Simulation summary

monoclinic Sn2BaCs2S4 [C2/m], (010) slab, 6.2 Å thick by DFT-LDA → electron affinity 2.8 eV
monoclinic LaCN2F [P21/m], (110) slab, 6.3 Å thick by GGA-PBEsol (remark: doubtful: the cells may differ in a second way, such as a distortion that only some of them made, so their differences needn't come from the stated change) → electron affinity 2.1 eV
orthorhombic ordered PbS0.4Se0.2Te0.4 [Imm2], (010) slab, 12.4 Å thick by HSEsol → electron affinity 3.3 eV
trigonal AgScSe2 [P-3m1], (10-10) slab, 16.7 Å thick by LAK → electron affinity 4.4 eV
tetragonal LiNa2PSe4 [I-4], (100) slab, 3.6 Å thick by HSE → electron affinity 3.1 eV
NbS2H, P substituting for S in a sheet, 1 in 18 by HSE (remark: doubtful) → electron affinity 6.1 eV
InGa2AsSb2 [Cm], (010) surface, 8.6 Å film by HSEsol → electron affinity 3.7 eV
BiTl5Te4, thin (110)-oriented layer, approximately 9 Å thick, indexed in the unit cell of the ordered structure by HSE → electron affinity 3.5 eV
monoclinic HgSn2Pb2S5 [Cm], (010) slab, 8.3 Å thick by DFT-LDA → electron affinity 3.5 eV
Li3Ba2TaN4 [C2/c], (001) surface, 14.4 Å film by r²SCAN → electron affinity 1.1 eV
MgIn2Se4 [I-42m], (101) surface, 20.7 Å film by r²SCAN → electron affinity 4.9 eV
orthorhombic CsClF2 [Pnnm], (010) slab, 7.6 Å thick by GGA-PBEsol → electron affinity 3.1 eV
triclinic ordered PbSnS1.5Te0.5 [P-1], (100) slab, 6.9 Å thick by HSE (remark: doubtful: the cells may differ in a second way, such as a distortion that only some of them made, so their differences needn't come from the stated change) → electron affinity 4.7 eV
monoclinic SnTeS4 [C2/m], two-dimensional (2D) nanosheet, layer count 2 by r²SCAN+D3(BJ) → electron affinity 5.1 eV
monoclinic CaPS3 [C2/m], two-dimensional (2D) nanosheet, layer count 2 by DFT-LDA → electron affinity 4.6 eV
orthorhombic ZnBeSe2 [Pmn21], (010) slab, 7.6 Å thick by r²SCAN → electron affinity 2.8 eV
MgHg2ZnS4 [R3m], (11-20) surface, 6.0 Å film by AM05 → electron affinity 3.7 eV
InCrS3, sheet by GGA-PBEsol → electron affinity 5.5 eV
HfGeO4 [P4/nbm], (100) surface, 5.1 Å film by r²SCAN+D3(BJ)-ATM → electron affinity 3.6 eV
trigonal Zn2CaSb2 [P-3m1], (10-11) slab, 6.8 Å thick by GGA-PBEsol → electron affinity 3.8 eV
rhombohedral ordered Ga0.5Al0.5Bi [R3m], (11-20) slab, 4.5 Å thick by DFT-LDA → electron affinity 3.7 eV
ZrP2O7 [Pnnm], (001) surface, 10.9 Å film by GGA-PBEsol → electron affinity 5.2 eV
monoclinic cadmium metastannate [P21/m], (010) slab, 6.5 Å thick by GGA-PBEsol → electron affinity 5.3 eV
trigonal RhNaS2 [P-3m1], (11-20) slab, 9.0 Å thick by GGA-PBEsol → electron affinity 4.4 eV